DFT results

O3PtSe (P21/m), electrons
functional: HSE06 + SOC
highest power factor over relaxation time (300 K): 11 ×10¹⁰ W/(m K² s)
highest power factor over relaxation time (600 K): 26 ×10¹⁰ W/(m K² s)
highest power factor over relaxation time (900 K): 42 ×10¹⁰ W/(m K² s)

Ag3Bi3TiS8 (R-3m), electrons
functional: HSE06 + SOC
highest power factor over relaxation time (with a coefficient of at least 100 microvolt per K, 300 K): 15 ×10¹⁰ W/(m K² s)

KLiO5Si2 (P21), holes
functional: r2SCAN + SOC
remark: The holes are so heavy that they may hop rather than move in bands, which the calculation assumes
highest power factor over relaxation time (300 K): 7.4 ×10¹⁰ W/(m K² s)
highest power factor over relaxation time (600 K): 7.2 ×10¹⁰ W/(m K² s)
highest power factor over relaxation time (900 K): 6.9 ×10¹⁰ W/(m K² s)

Nb3S5 (P1), electrons
functional: HSE06 + SOC
highest power factor over relaxation time (300 K): 6.9 ×10¹⁰ W/(m K² s)
highest power factor over relaxation time (600 K): 11 ×10¹⁰ W/(m K² s)
highest power factor over relaxation time (900 K): 7.4 ×10¹⁰ W/(m K² s)

AgAlTe4Zn2 (I-42m), electrons
functional: HSE06 + SOC
highest power factor over relaxation time (300 K): 4.0 ×10¹⁰ W/(m K² s)
highest power factor over relaxation time (600 K): 15 ×10¹⁰ W/(m K² s)
highest power factor over relaxation time (900 K): 31 ×10¹⁰ W/(m K² s)

4M-FSeY, holes
functional: HSE06 + SOC
highest power factor over relaxation time (300 K): 4.0 ×10¹⁰ W/(m K² s)
highest power factor over relaxation time (600 K): 8.2 ×10¹⁰ W/(m K² s)
highest power factor over relaxation time (900 K): 12 ×10¹⁰ W/(m K² s)

Pr2O2Te (I4/mmm), holes
functional: r2SCAN + SOC
highest power factor over relaxation time (300 K): 43 ×10¹⁰ W/(m K² s)
highest power factor over relaxation time (600 K): 87 ×10¹⁰ W/(m K² s)
highest power factor over relaxation time (900 K): 120 ×10¹⁰ W/(m K² s)

rock-salt FRb (Fm-3m), holes
functional: HSE06 + SOC
highest power factor over relaxation time (300 K): 68 ×10¹⁰ W/(m K² s)
highest power factor over relaxation time (600 K): 92 ×10¹⁰ W/(m K² s)
highest power factor over relaxation time (900 K): 93 ×10¹⁰ W/(m K² s)

Bi2O4Sr (C2/m), holes
functional: HSE06 + SOC
highest power factor over relaxation time (300 K): 18 ×10¹⁰ W/(m K² s)
highest power factor over relaxation time (600 K): 29 ×10¹⁰ W/(m K² s)
highest power factor over relaxation time (900 K): 33 ×10¹⁰ W/(m K² s)

NbO7Y3 (C2221), holes
functional: HSE06 + SOC
highest power factor over relaxation time (300 K): 6.2 ×10¹⁰ W/(m K² s)
highest power factor over relaxation time (600 K): 17 ×10¹⁰ W/(m K² s)
highest power factor over relaxation time (900 K): 22 ×10¹⁰ W/(m K² s)

Y3Au3Sb4 (I-43d), holes
functional: HSE06 + SOC
highest power factor over relaxation time (300 K): 13 ×10¹⁰ W/(m K² s)
highest power factor over relaxation time (600 K): 30 ×10¹⁰ W/(m K² s)
highest power factor over relaxation time (900 K): 37 ×10¹⁰ W/(m K² s)

Au2S3Sn (Cmc21), electrons
functional: r2SCAN + SOC
highest power factor over relaxation time (300 K): 12 ×10¹⁰ W/(m K² s)
highest power factor over relaxation time (600 K): 27 ×10¹⁰ W/(m K² s)
highest power factor over relaxation time (900 K): 34 ×10¹⁰ W/(m K² s)

HPC-Bi2O3, electrons
functional: HSE06 + SOC
highest power factor over relaxation time (with a coefficient of at least 100 microvolt per K, 300 K): 6.1 ×10¹⁰ W/(m K² s)

AuI (P42/ncm), holes
functional: r2SCAN + SOC
highest power factor over relaxation time (with a coefficient of at least 100 microvolt per K, 300 K): 3.0 ×10¹⁰ W/(m K² s)
highest power factor over relaxation time (with a coefficient of at least 100 microvolt per K, 600 K): 19 ×10¹⁰ W/(m K² s)

Al2BaTe4 (Cccm), holes
functional: r2SCAN + SOC
highest power factor over relaxation time (300 K): 8.2 ×10¹⁰ W/(m K² s)
highest power factor over relaxation time (600 K): 21 ×10¹⁰ W/(m K² s)
highest power factor over relaxation time (900 K): 30 ×10¹⁰ W/(m K² s)

TlPrTe2 (R-3m), holes
functional: r2SCAN + SOC
remark: The undoped crystal's own electrons and holes change the coefficient by 10 μV/K or more up to 10¹⁸ per cm³ at 900 K, and the second set's often at heavier doping and lower temperature too. Those values hang on the gap, and on giving electrons and holes the same relaxation time. r2SCAN usually makes a gap too narrow. In the DFT code and without spin-orbit coupling, HSE06 gives these bands a gap of 0.95 eV
highest power factor over relaxation time (with a coefficient of at least 100 microvolt per K, 900 K): 9.7 ×10¹⁰ W/(m K² s)